Simulation summary

[r2SCAN+rVV10] ilmenite-type ZnSnO3 [R-3]: volumetric mass density = 6.83 g/cm^3, E_compound − E_competing phases = 47 meV/atom, cohesion energy = 4.53 eV per atom
[r2SCAN meta-GGA] TmCuSb2 [P4/nmm, No. 129]: volumetric mass density = 8.91 g/cm^3, E_compound − E_competing phases = 23 meV/atom, density of states at the Fermi level = 0.29 per eV per atom